Computed values

Within HSE06 on r2SCAN geometries, an H atom (neighbours Ga at 1.63 Å (which has 3 O), Zn at 1.88 Å (3 O); nearest O at 2.71 and 2.74 Å) at an O vacancy holding two H (charge 0; as two H on metals; the missing O was bonded to 2 Ga and 1 Zn; nearest metals Zn at 1.8 Å, Ga at 2.0 Å, Ga at 2.2 Å, In at 3.6 Å and Zn at 3.7 Å) in amorphous InGaZnO4 (cooled at 270 K/ps) (remark: such values missed their lab check, which had only other elements; a learned potential made the glass; includes a lasting rearrangement of the glass) is found to have a quadrupolar coupling C_Q(²H) of 0.070 MHz and a quadrupolar asymmetry parameter ηQ of 0.32.